{"compound": "BaPtNiAl5(0 1 0) surface", "space_group": "Imm2, No. 44", "system": "14.4-Å-thick slab", "method": "DFT (r2SCAN)", "near-Fermi-level density of states (DOS, window half-width ≈ 0.2 eV) [states/eV per atom]": 0.379}
{"compound": "CaSn2(11-20) surface", "space_group": "R-3m, No. 166", "system": "8.8-Å-thick slab", "method": "DFT (r2SCAN)", "near-Fermi-level density of states (DOS, window half-width ≈ 0.2 eV) [states/eV per atom]": 0.625}
{"compound": "Ni3Au2In2(0001) surface", "space_group": "R-3m, No. 166", "system": "20.0-Å-thick slab", "method": "WC", "near-Fermi-level density of states (DOS, window half-width ≈ 0.2 eV) [states/eV per atom]": 0.556}
{"compound": "WCr4", "space_group": "I4/m", "system": "(110) surface, 13.7 Å film", "method": "DFT-LDA", "near-Fermi-level density of states (DOS, window half-width ≈ 0.2 eV) [states/eV per atom]": 0.824}
{"compound": "Hf2MnRh(1 1 0) surface", "space_group": "Fm-3m, No. 225", "system": "9.0-Å-thick slab", "method": "DFT (r2SCAN)", "near-Fermi-level density of states (DOS, window half-width ≈ 0.2 eV) [states/eV per atom]": 0.616, "spin polarization near the Fermi level [%]": -45.48, "max. atomic spin moment ms [μ_B]": 3.337}
{"compound": "WCu4Al3", "system": "(110) film, thickness ≈ 8 Å, Pt substituted for the outermost Al", "method": "rev-vdW-DF2", "near-Fermi-level density of states (DOS, window half-width ≈ 0.2 eV) [states/eV per atom]": 0.475}
{"compound": "Pt2Pd8Bi(1 0 0) surface", "space_group": "C2/m, No. 12", "system": "20.7-Å-thick slab", "method": "DFT-LDA", "near-Fermi-level density of states (DOS, window half-width ≈ 0.2 eV) [states/eV per atom]": 1.305}
{"compound": "CaPdAlSi2(1 0 0) surface", "space_group": "I-4m2, No. 119", "system": "4.1-Å-thick slab", "method": "N12", "near-Fermi-level density of states (DOS, window half-width ≈ 0.2 eV) [states/eV per atom]": 0.225}